First-principles data

- GdPtSi (I41md), (110) surface, 5.8 Å film: HSE06 hybrid DFT net magnetic moment 2.45 μB per atom
- CoMnVS4 (Cm): GGA-PBEsol energy of mixing from CoV2S4 and CoMn2S4 in the C2/m structure -17.35 meV/atom, Poisson's ratio (Hill average) 0.230, longitudinal speed of sound in a polycrystal 6.849 km/s, transverse speed of sound in a polycrystal 4.056 km/s, elastic Debye temperature 564.3 K
- tetragonal TiCoPdGa (I-4m2, no. 119), neutral Ti antisite on the Pd site, 32-atom simulation cell: GGA-PBEsol density of states within about 0.4 eV of the Fermi level 0.592 states/eV per atom
- tetragonal CoPtCu (P4mm, no. 99), (110) surface plane, 3.8 Å thick layer: r2SCAN+rVV10 work function 5.08 eV
- BaIn4Ge2 (P42/mnm), (001) surface, 11.2 Å film: SOGGA (remark: doubtful: it includes the strain energy of another functional's geometry) surface energy 0.59 J/m²
- orthorhombic Hf5ZrSn2Ge (Amm2, no. 38): r2SCAN meta-GGA formation energy -0.53 eV per atom
- hexagonal PdAg3 (P6_3/mmc, no. 194), (10-10) surface plane, 9.8 Å thick layer: HSE06 hybrid DFT (remark: doubtful: it includes the strain energy of another functional's geometry) surface energy 0.89 J/m²
- La3YAg4O4 (I4mm): r2SCAN meta-GGA volume 20.5 Å³ per atom